compound; symmetry; functional; magnetic moment per atom [μB/atom]
NaCa₃MgFeSi₄O₁₄; No. 1; r2SCAN+U; 0.21